DFT results

formula, space group, case, method, remark, result
bare TiN(100), -, "reaction Ru(C6H6)(chd) → Ru(chd)* + C6H6* (Ru(C6H6)(chd) = (benzene)(1,3-cyclohexadiene)ruthenium) at a full inhibitor layer of acetylacetone (enol) (bound by Hacac → C5H7O2* + ½ H2; 3.4 per nm²), 1.78 nm² cell, gas at 10 Pa", transition-state theory on r2SCAN+rVV10, "not checked against measurements; a structure isn't fully relaxed; a surface atom is drawn up, over an unknown barrier; from a constrained structure, not a true saddle; its electronic state is in doubt; the final products' energy is unknown; with estimated vibrations", "base-10 logarithm of the per-site net rate in s⁻¹ at 150 °C, assuming no competing reactions -64.3; base-10 logarithm of the per-site net rate in s⁻¹ at 250 °C, assuming no competing reactions -52.2; base-10 logarithm of the per-site net rate in s⁻¹ at 350 °C, assuming no competing reactions -44.0"
hydroxylated monoclinic ZrO₂(-111) slab carrying 4.5 bridging OH groups per square nanometer, -, "band of the O-H stretch of OH bonded to two Zr (5 modes per cell) at the reacting site before the step O-H* + HfCl4 → O-HfCl3* + HCl, cell area 1.3 nm²", PBEsol, -, bond length averaged over the stretching bonds 0.975 Å
reaction ZrCp2* + H* → Zr(Cp)* + CpH* on Si-terminated ZrSi2(021) (axes c < a < b), -, -, r2SCAN+rVV10//rev-vdW-DF2, "the same calculation in rev-vdW-DF2 missed its lab check; the path may rise further; only an estimate, as no saddle converged", E_act vs. separately adsorbed reactants 2.04 eV
Wulff shape of tetragonal (P42/nmc) HfO2, -, "indexed on the primitive cell, with water at a chemical potential of -1.5 eV from a free molecule's energy at 0 K, built from the faces (001), (100), (101), (110), (112)", r2SCAN+rVV10, not checked against measurements, area share of the (101) faces 55 %; area share of the (001) faces 4 %; area share of the (110) faces 15 %; area share of the (100) faces 6 %; area share of the (112) faces 20 %
gaseous PtOBr2, -, name: dibromooxoplatinum, binary-encounter-Bethe (BEB) theory on Hartree-Fock orbitals with an ωB97M-V threshold, not checked against measurements; its ionization threshold is unsure; Hartree-Fock's electronic state may differ from DFT's; a ground state's spin is unsure, total ionisation cross section σ_ion for 100 eV electrons 12.8 Å²; total ionisation cross section σ_ion for 200 eV electrons 10.2 Å²; total ionisation cross section σ_ion for 500 eV electrons 6.05 Å²; total ionisation cross section σ_ion for 1000 eV electrons 3.68 Å²
magnesium-doped wurtzite ZnO (33.3% of cation sites), -, "(0001) film, εxx = εyy = -3%, single SQS cell (Zn₃₂Mg₁₆O₄₈)", r2SCAN+rVV10, this method missed its lab check, "high-frequency dielectric constant perpendicular to the c axis 3.63; extraordinary component of the high-frequency dielectric tensor, E ∥ c 3.78"
the gas-phase dissociative ionization e⁻ + WCl5(SMe2) → WCl5 + Me2S⁺ + 2 e⁻, -, -, PBE0-D3(BJ)//ωB97X-D3(BJ), not checked against measurements, minimum energy thermochemically required for the reaction at 0 K 9.47 eV
AlMe3 adsorbed on bare rutile GeO2(110), -, "adsorbed as the whole molecule, 0.93 per square nanometre", HSE06-D3//r2SCAN+rVV10, "not checked against measurements; the gap nearly closes, so it's sensitive to the cell and method; depends on the slab's thickness; at best metastable, as a reacted form is lower in r2SCAN+rVV10", adsorption energy relative to ½ Al2Me6 -0.76 eV
gaseous NiHCl, -, name: chlorohydridonickel, B2GP-PLYP-D3(BJ)//ωB97X-D3(BJ), "the singlet is spin-contaminated, so the true gap may differ much", singlet energy relative to the triplet (without ZPE) 0.71 eV
a-SiO₂ slab with 4.1 surface OH per nm², -, "benzaldehyde adsorbed, 1.45 nm² supercell", transition-state theory on ωB97M-V//r2SCAN+rVV10, not checked against measurements; one patch of a glass that a learned potential made; the slab has a lower form, Arrhenius activation energy for molecular desorption (250 °C) 1.20 eV; log10(k_des/s⁻¹) for molecular desorption at 150 °C 4.1; log10(k_des/s⁻¹) for molecular desorption at 250 °C 6.9; log10(k_des/s⁻¹) for molecular desorption at 350 °C 8.8; log10(k_des/s⁻¹) for molecular desorption at 450 °C 10.1
gas-phase dissociative electron attachment e⁻ + AlH(OEt) → Al(OEt) + H⁻, -, -, CCSD(T)//ωB97X-D3(BJ), not checked against measurements, minimum energy thermochemically required for the reaction at 0 K 0.70 eV
interstitial H near the interface of orthorhombic Hf0.5Zr0.5O2(100) on amorphous SiO2, -, "2.8 Å into the amorphous SiO2 from interface 2, bonded to 1 O at charge +1, bonded to 1 Si + 1 Zr at charge -1", TASK, one site in one model; shallow levels aren't counted; its depth differs with its charge, lowest-formation-energy charge state at the VBM of orthorhombic Hf₀.₅Zr₀.₅O₂ 1 e; stable charge q for EF at the CBM of orthorhombic Hf₀.₅Zr₀.₅O₂ -1 e
CHC_ads on ruthenium (10-11), -, -, rev-vdW-DF2, -, net QTAIM charge on the adsorbate -0.78 e; ΔΦ upon adsorption (1 adsorbate per 0.93 nm²) -0.23 eV; ω_max of the adsorbate (harmonic) 3079 1/cm
product adduct in the gas-phase ligand-exchange reaction of RhCl(CO)₂ with SiH₂Cl₂ to give RhH(CO)₂ and SiHCl₃, -, singlet spin state, r2SCAN-D4//ωB97X-D3(BJ), not checked against measurements, ΔH_298 with respect to the isolated reactants -105.7 kJ/mol
a-Ga-Zn-O (cation ratio Ga:Zn = 2:1), -, nearest metal to an H on metal at an O vacancy holding one H (charge -1; with two electrons trapped on metals), LAK ΔSCF on r2SCAN geometries, not checked against measurements; a learned potential made the glass; most sites are probably less stable than at charge +1, 1-standard-deviation spread of the Ga 2p XPS chemical shift over the 4 sites at which that atom is gallium 0.42 eV
orthorhombic Ni₂Si, "Pnma, orthorhombic", F at an interstitial site (Fᵢ), PBEsol, not checked against measurements, "ΔEf relative to the most stable F site (Ni-rich limit set by E_f = 0 for a native defect) 1.50 eV; ΔEf relative to the most stable F site (Si-rich limit set by E_f = 0 for a native defect) 1.89 eV; defect formation energy relative to the lowest-energy F site, with chemical potentials halfway between their extremes 1.35 eV"
the gas-phase oxidative addition Pt(acac)2 + H2O → PtH(acac)2(OH), -, acac: acetylacetonate, r2SCAN-D4//ωB97X-D3(BJ), "the same calculation in ωB97M-V missed its lab check on transition metals' reaction enthalpies; a species has a lower, rearranged form", ΔH_rxn at 298 K 72.8 kJ/mol
CCHC adsorbed on Rh(111) precovered with 13.9 O per nm², -, 1.01 nm² cell, r2SCAN+rVV10//rev-vdW-DF2, "the same calculation in rev-vdW-DF2 missed its lab check on clean surfaces; the surface itself rearranges; the layer rearranges into a higher form than its reference, and a lower one may exist; an adsorbed state may be short-lived; the slab's lower magnetic state isn't used", ΔEf [CH₄(g)/H₂(g) reference] 7.61 eV; change in E_ads with respect to the pristine surface (positive = less strongly bound) 3.47 eV
amorphous form of InGaZnO₄, -, "O atom (bonded to 1 In and 2 Ga; 3.62 Å from the defect) at interstitial H (charge +1; as a hydroxyl; nearest metals Ga at 2.4 Å, Zn at 2.6 Å, Ga at 2.6 Å, Ga at 3.1 Å and Zn at 3.1 Å)", r2SCAN, "not checked against measurements; a learned potential made the glass; without the cell's charged background, about 0.2 eV higher per unit of positive charge; with the core hole its sign may differ", initial-state O 1s core-level binding energy shift relative to the O average in the defect-free film 0.24 eV; defect-induced initial-state shift in the O 1s binding energy of the same atom 0.14 eV
aqueous cleavage of the Si-N bond of SiCl(OH)2-NHSiH3 (a cluster model of nitride with leftover Cl) by acid hydrolysis with H3O⁺, -, "extra explicit waters: 3, etchant: 1 M, mechanism: associative", B3LYP-D4/C-PCM, this method missed its lab check; ωB97M-V's Si-N barriers are far below those from measured etch rates, G(top) − G(bottom) at 25 °C for the two points that set the ωB97M-V barrier 61.5 kJ/mol
C11b MoSi₂, -, Fe-on-Mo substitution (FeMo), PBEsol, not checked against measurements, lowest eigenvalue of the elastic dipole tensor (positive for lattice expansion) -7.5 eV; middle principal value of the elastic dipole tensor Pij (positive = expands the crystal) -4.8 eV; maximum eigenvalue of the elastic dipole tensor Pij (positive = expansive) -4.8 eV
amorphous form of In₂O₃, -, "O atom (bonded to 4 In; 3.69 Å from the defect) at interstitial H (charge -1; as H on metal; nearest metals In at 1.8 Å, In at 2.0 Å, In at 2.2 Å, In at 3.0 Å and In at 3.4 Å)", r2SCAN, such values missed their lab check; a learned potential made the glass; usually not the lowest form at this charge; includes a lasting rearrangement of the glass, C_Q (e²qQ/h) of ¹⁷O 1.40 MHz; asymmetry parameter η of the electric field gradient tensor 0.68
Ti(CH3NCH2)(N(CH3)2)2Cp adsorbed on Si-terminated C49-TiSi2(021) (axes a < c < b), -, -, rev-vdW-DF2, -, net QTAIM charge on the adsorbate -0.73 e; ΔΦ upon adsorption (1 adsorbate per 1.9 nm²) -1.20 eV; ω_max of the adsorbate (harmonic) 3162 1/cm
clean (0001) surface of ruthenium versus AlN(0001) with 3/4 ML of NH₂ and 1/4 ML of NH₃ bound atop the surface Al atoms, -, "initial uptake of tricarbonyl(trimethylenemethane)ruthenium after the inhibitor butylphosphonic acid (100 Pa; a layer with a one-molecule gap in each cell wherever it stays), p_precursor = 10 Pa", transition-state theory on optB88-vdW//r2SCAN+rVV10 (no better than guessing on published processes), "r2SCAN+rVV10 missed its lab check on sticking probabilities; first steps on ideal surfaces, not a film's selectivity; this approach missed its lab check on selectivity; uptake on AlN may be too low; uptake on Ru(0001) is rough", "lg of the substrate-to-substrate uptake rate ratio, Ru(0001) divided by AlN, T = 150 °C -8.4; lg of the substrate-to-substrate uptake rate ratio, Ru(0001) divided by AlN, T = 250 °C -7.1"
"bilayer-stepped 4H-SiC(000-1), otherwise H-saturated", -, "reaction SiH3CH3(g) → SiH2CH3* + H* (dissociative adsorption; SiH2CH3 goes to the C atom and H to the Si atom) at an atom of a step's edge and a top atom bonded to it (bare Si and bare C), 2.62 nm² surface cell", ωB97M-V//r2SCAN+rVV10, not checked against measurements, "E_ads before reaction (negative = bound) -0.55 eV; reaction energy with the separated reactants as the zero of energy, to the product -3.33 eV"
intermediate species in the vapor-phase ligand exchange of Ni(CH₂CHCH₂)₂ with SiH₂Cl₂ producing Ni(CH₂CHCH₂)Cl and SiH₂ClCH₂CHCH₂, -, "singlet, whose only reacting bonds are the old Ni-C and the new Ni-Cl and the new Si-C, off the path", ωB97M-V//ωB97X-D3(BJ), not checked against measurements, ΔH_298 with respect to the isolated reactants 49.7 kJ/mol
"(Ga, Ta) co-doped TiO₂ in the α-PbO₂ structure (1 Ga and 1 Ta on Ti sites per 8 f.u.)", -, "lowest-energy configuration found, zero stress", LDA, the same calculation in r2SCAN+rVV10 missed its lab check; these methods wrongly put other TiO2 phases below rutile; the α-PbO2-type cell's phonons weren't tested, energy with the rutile phase taken as zero -35.6 meV per formula unit
aqueous wet-etch step in which two HF together break the Si-O bond of the SiO₂ model Si(OSiH₃)₃-OH, -, "3 extra explicit H2O, [preassociated etchant] = 1 M, associative alternative to the lowest-energy path found", ωB97M-V/C-PCM//B3LYP-D4, this method missed its lab check, activation free energy at 25 °C (largest rise from the reactants or any earlier minimum) 72.6 kJ/mol
Al(Me-amd)(CH₃)₂* dissociation into Al(Me-amd)(CH₃)* and CH₃* on Al/Ni-terminated NiAl(110), -, "Me-amd: N,N'-dimethylacetamidinate", optB88-vdW//rev-vdW-DF2, the same calculation in rev-vdW-DF2 missed its lab check, "intrinsic activation energy of the surface step, from the adsorbed reactant 0.25 eV; ETS − E(gas-phase reactant) -1.22 eV"
gas-phase dissociative ionization e⁻ + Ru(allyl)(CO)3 → Ru(CO)3 + allyl⁺ + 2 e⁻, -, -, B2GP-PLYP-D3(BJ)//ωB97X-D3(BJ), not checked against measurements, minimum energy thermochemically required for the reaction at 0 K 10.64 eV
clean (110) surface of molybdenum, -, "C atom (bonded to 3 H and C) of intact adsorbed BuNH2, surface coverage 0.89 nm⁻²", PBEsol ΔSCF on r2SCAN+rVV10 geometries, "its lab check passed, but had no case like this; the hole is probably overscreened in this small cell", "C 1s BE (vs. EF, one-point calibration to experiment) 284.85 eV"
a-Si₃N₄ with an areal density of 4.3 per nm² for NH₂ and 4.3 per nm² for NH, -, "reaction Ru(tmm)(CO)3 → Ru(tmm)(CO)2* + CO (Ru(tmm)(CO)3 = tricarbonyl(trimethylenemethane)ruthenium) at a full inhibitor layer of acetylacetone (enol) (bound by Hacac + NH2* → C5H7O2* + NH3; 3.4 per nm²), 1.16 nm² slab cell, gas phase at 10 Pa", transition-state theory on HSE06-D3(BJ)//r2SCAN+rVV10, "not checked against measurements; from a constrained structure, not a true saddle; its edge-sharing tetrahedra may be unusually reactive; one patch of a glass that a learned potential made; the final products' energy is unknown; the slab has a lower form; with estimated vibrations", "base-10 logarithm of the per-site net rate in s⁻¹ at 150 °C, assuming no competing reactions -72.9; base-10 logarithm of the per-site net rate in s⁻¹ at 250 °C, assuming no competing reactions -59.0; base-10 logarithm of the per-site net rate in s⁻¹ at 350 °C, assuming no competing reactions -49.5"